Simulation summary

* GeTa2O6 (space group No. 9), at 300 K: DFT (r2SCAN) frequency ω at which the normalized cumulative κL reaches 50% 49 1/cm, frequency ω at which the normalized cumulative κL reaches 90% 150 1/cm
* Ti(SeO3)2 (space group No. 14), electron transport: r2SCAN+SOC Seebeck coefficient at 600 K and a carrier concentration of 1e+18 cm⁻³ -763 μV K⁻¹, Seebeck coefficient at 600 K and a carrier concentration of 1e+19 cm⁻³ -565 μV K⁻¹, Seebeck coefficient at 600 K and a carrier concentration of 1e+20 cm⁻³ -368 μV K⁻¹, Seebeck coefficient at 600 K and a carrier concentration of 1e+21 cm⁻³ -175 μV K⁻¹
* Na2CuP4O12 (space group No. 15): r2SCAN and HSE06 ν of the strongest IR band 888 1/cm, absolute infrared intensity of the most intense band 2520 km/mol, sum of IR intensities 12116 km/mol, highest polar LO phonon frequency 1323 1/cm
* Ba2Pd(PO4)2 (space group No. 12), hole carriers: HSE06+SOC Seebeck coefficient at 900 K and a carrier concentration of 1e+18 cm⁻³ 799 μV K⁻¹, Seebeck coefficient at 900 K and a carrier concentration of 1e+19 cm⁻³ 601 μV K⁻¹, Seebeck coefficient at 900 K and a carrier concentration of 1e+20 cm⁻³ 402 μV K⁻¹, Seebeck coefficient at 900 K and a carrier concentration of 1e+21 cm⁻³ 199 μV K⁻¹
* La4CuO7 (space group No. 12): DFT (r2SCAN) maximum phonon frequency 576 1/cm, highest zone-center longitudinal optical phonon frequency 576 1/cm, average phonon frequency ⟨ω⟩ 267 1/cm, Debye temperature from the mean phonon frequency 512 K, width of the largest phonon bandgap 0 1/cm, ZPE 49.6 meV/atom
* RhOF (space group No. 59), at 600 K: r2SCAN+rVV10 lattice contribution to the thermal conductivity 25 W/(m·K), lattice thermal conductivity κl in the absence of isotopic disorder 25 W/(m·K), lattice thermal conductivity at a grain size of 100 nm 18 W/(m·K), lattice contribution to the thermal diffusivity 7.5 mm²/s, heat capacity at constant volume (Cv) 3.37 MJ/(m³ K), specific-heat-weighted anharmonic phonon linewidth in percent of frequency 1.4
* ScNiC2 (space group No. 129): DFT (r2SCAN) ρ (I ∥ a) at 300 K 33 μΩ-cm, ρc(300 K) 31 μΩ-cm
* BP (space group No. 166), at 600 K: DFT (r2SCAN) cubic anharmonicity of the forces at classical thermal amplitudes as a percentage of the harmonic term 15, 4ph percentage of the scattering rate of heat-carrying modes 6, percentage contribution of tunneling to thermal conductivity 0.00